DFT results

Within LAK on r2SCAN geometries, an O atom (bonded to 3 Ga at 1.87 to 1.92 Å) in non-crystalline In-Ga oxide of metal composition In:Ga = 1:5 (pristine structure from quench run 7) (remark: such values missed their lab check; a learned potential made the glass) is found to have a quadrupole coupling C_Q of ¹⁷O of 5.28 MHz.

An O atom (bonded to 1 In, 1 Ga and 1 Zn; 3.03 Å from the defect) at an O vacancy holding one H (charge +1; as H on metal; the missing O was bonded to 1 In and 2 Ga; nearest metals Ga at 1.6 Å, Ga at 2.8 Å, In at 2.8 Å, In at 2.9 Å and Zn at 3.2 Å) in amorphous multicomponent oxide with In, Ga and Zn cations in a mole ratio of 1:2:1 was studied in LAK on r2SCAN geometries (remark: such values missed their lab check; a learned potential made the glass), where its quadrupole coupling C_Q of ¹⁷O equals 4.81 MHz.

An O atom (bonded to 1 In and 2 Ga; 2.77 Å from the defect) at an O vacancy with one H 2.9 Å away (charge -1; as H on metal; the missing O was bonded to 1 In and 2 Ga; the metals nearest to the vacant site are Ga at 1.4 Å, Ga at 1.6 Å, In at 2.2 Å, Ga at 2.8 Å and Ga at 3.5 Å) in amorphous In-Ga-Zn oxide (In:Ga:Zn = 2:3:1) was studied in DFT (r2SCAN) (remark: such values missed their lab check; a learned potential made the glass; metals trap two of the electrons, and in HSE06 such forms are almost never as stable as charge +1), where its quadrupole coupling C_Q of ¹⁷O equals 4.89 MHz and its field-gradient asymmetry η equals 0.53.

An O atom (bonded to 2 Ga and 2 Zn at 1.86 to 2.07 Å) in amorphous Ga-Zn oxide (Ga:Zn = 2:1) (defect-free, quenched sample 3) was studied in r2SCAN with semicore states (remark: such values missed their lab check; a learned potential made the glass), where its quadrupole coupling C_Q of ¹⁷O equals -2.53 MHz.

An O atom (bonded to 3 In and 1 Ga at 1.84 to 2.65 Å) in non-crystalline In-Ga oxide of metal composition In:Ga = 2:1 (pristine structure from quench run 5) was studied in r2SCAN with semicore states (remark: such values missed their lab check; a learned potential made the glass), where its quadrupole coupling C_Q of ¹⁷O equals -3.47 MHz.

Within HSE06 on r2SCAN geometries, an O atom (bonded to 3 In and 1 Ga; 3.72 Å from the defect) at an O vacancy holding two H (charge +2; as one H on metal and a hydroxyl; the missing O was bonded to 1 In and 2 Zn; nearest metals Zn at 1.9 Å, Zn at 2.0 Å, In at 2.1 Å, In at 3.3 Å and Ga at 3.4 Å) in amorphous multicomponent oxide with In, Ga and Zn cations in a mole ratio of 3:1:2 (remark: such values missed their lab check; a learned potential made the glass) is found to have a quadrupole coupling C_Q of ¹⁷O of 1.79 MHz.

Within HSE06 on r2SCAN geometries, an O atom (bonded to 2 In and 2 Zn; 3.22 Å from the defect) at an O vacancy with one H 2.6 Å away (charge +1; as H on metal; the missing O was bonded to 1 In and 3 Zn; the metals nearest to the vacant site are Zn at 2.4 Å, Zn at 2.6 Å, Zn at 2.7 Å, In at 2.9 Å and Zn at 3.1 Å) in amorphous In-Zn oxide (In:Zn = 1:5) (remark: such values missed their lab check; a learned potential made the glass; includes a lasting rearrangement of the glass) is found to have a quadrupole coupling C_Q of ¹⁷O of -3.26 MHz.

An O atom (bonded to 2 Ga and 1 Zn; 3.39 Å from the defect) at an O vacancy (charge 0; the missing O was bonded to 1 Ga and 2 Zn; nearest metals Ga at 1.5 Å, Zn at 1.6 Å, Zn at 2.5 Å, Ga at 3.2 Å and Ga at 3.5 Å) in non-crystalline Ga-Zn oxide of metal composition Ga:Zn = 5:1 was studied in HSE06 on r2SCAN geometries (remark: such values missed their lab check; a learned potential made the glass), where its quadrupole coupling C_Q of ¹⁷O equals 5.91 MHz.